Computed values

* YbMg2Sb2 (ytterbium magnesium antimonide) (space group P-3m1, #164): r2SCAN+rVV10 ρ 5.62 g/cc, energy above the lowest-energy combination of other phases -91 meV per atom, cohesive energy 3.14 eV/atom, electronic density of states at the Fermi level N(E_F) 0.17 per eV per atom
* KLuTe2 (space group R-3m): r2SCAN+rVV10 ρ 5.77 g/cc, energy above the lowest-energy combination of other phases -154 meV per atom, cohesive energy 4.20 eV/atom
* SrScCl5 (space group C2/c): r²SCAN ρ 2.45 g/cc, energy above the lowest-energy combination of other phases 62 meV per atom, cohesive energy 4.32 eV/atom
* KBaIr2Ge6 (potassium barium iridium germanide) (space group P4mm, #99): r²SCAN ρ 7.90 g/cc, energy above the lowest-energy combination of other phases 60 meV per atom, cohesive energy 4.40 eV/atom, electronic density of states at the Fermi level N(E_F) 0.45 per eV per atom
* NaAgTa2O6 (sodium silver tantalum oxide) (space group R-3, #148): r²SCAN ρ 7.40 g/cc, energy above the lowest-energy combination of other phases 27 meV per atom, cohesive energy 6.23 eV/atom
* CsTl2LuF6 (cesium thallium lutetium fluoride) (space group P2_1/c, #14): GGA-PBE ρ 6.07 g/cc, energy above the lowest-energy combination of other phases 5 meV per atom, cohesive energy 4.46 eV/atom
* SrNiCuGe2 (space group I-4m2): r²SCAN ρ 6.54 g/cc, cohesive energy 4.06 eV/atom, electronic density of states at the Fermi level N(E_F) 0.531 per eV per atom
* KCu3Se3 (potassium copper selenide) (space group Fmmm, #69): r2SCAN+rVV10 ρ 4.99 g/cc, energy above the lowest-energy combination of other phases 11 meV per atom, cohesive energy 3.56 eV/atom, electronic density of states at the Fermi level N(E_F) 0.47 per eV per atom